Computed values

Compound & Space group & Functional & ε′(633 nm) & ε″(633 nm) \\
\hline
Ni2CoMn & No. 123 & r²SCAN & 3.7 & 19 \\
Ga2Sr3Si3 & No. 63 & r²SCAN & 6.6 & 13 \\